Simulation summary

With MACE-MPA-0 (machine-learned potential), we obtain for the (001) face of monoclinic Ge₅Si (P2₁/m, no. 11) (H-terminated 9.7 Å slab) a surface energy relative to the bulk and H2 molecules of 0.194 J/m².
With LDA, we obtain for the (112̄0) face of rhombohedral SnGe₃ (tin germanide) (R3m, no. 160) (H-terminated 6.3 Å slab) a surface energy relative to the bulk and H2 molecules of 0.198 J/m².
Calculations on the (101) face of tetragonal SnGe₂ (tin germanide) (I4₁/amd, no. 141) (H-terminated 8.2 Å slab) with N12 (remark: doubtful: it includes the strain energy of another functional's geometry) yield a surface energy relative to the bulk and H2 molecules of 0.400 J/m².
Calculations on the (100) surface of Ge (P43212) (11.9 Å film, hydrogen-capped) with r2SCAN yield a surface energy relative to the bulk and H2 molecules of 0.399 J/m².
Calculations on the (100) face of tetragonal SnGe₄C (I4̄m2, no. 119) (H-terminated 3.8 Å slab) with HSE06 (remark: doubtful: it includes the strain energy of another functional's geometry) yield a surface energy relative to the bulk and H2 molecules of -0.127 J/m².
With r2SCAN, we obtain for the (010) face of monoclinic Sn₂GeSi (P2₁/m, no. 11) (H-terminated 4.3 Å slab) a surface energy relative to the bulk and H2 molecules of 0.344 J/m².
Calculations on the (100) surface of Ge2Si5 (C2/m) (15.7 Å film, hydrogen-capped) with r2SCAN yield a surface energy relative to the bulk and H2 molecules of 0.395 J/m².
With SOGGA, we obtain for the (001) face of monoclinic SnGe (tin germanide) (P2₁, no. 4) (H-terminated 15.1 Å slab) (remark: doubtful: it includes the strain energy of another functional's geometry) a surface energy relative to the bulk and H2 molecules of 0.733 J/m².
Calculations on the (100) surface of Ge4Si (C2/m) (11.5 Å film, hydrogen-capped) with r2SCAN yield a surface energy relative to the bulk and H2 molecules of 0.469 J/m².
Calculations on the (100) face of orthorhombic Ge₂Si (Cmc2₁, no. 36) (H-terminated 11.8 Å slab) with r2SCAN yield a surface energy relative to the bulk and H2 molecules of 0.253 J/m².
Calculations on the (100) surface of Sn2Si5 (C2/m) (16.4 Å film, hydrogen-capped) with PBEsol yield a surface energy relative to the bulk and H2 molecules of 0.395 J/m².
Calculations on the (010) face of orthorhombic SnSiGe₂ (Pmc2₁, no. 26) (H-terminated 7.1 Å slab) with vdW-DF2 (remark: doubtful: it includes the strain energy of another functional's geometry) yield a surface energy relative to the bulk and H2 molecules of 0.351 J/m².
Calculations on the (010) face of monoclinic silicon (C2/m, no. 12) (H-terminated 7.7 Å slab) with PBEsol yield a surface energy relative to the bulk and H2 molecules of 0.168 J/m².
Calculations on the (110) face of orthorhombic SnGe₅ (tin germanide) (Cmc2₁, no. 36) (H-terminated 12.3 Å slab) with r2SCAN yield a surface energy relative to the bulk and H2 molecules of 0.386 J/m².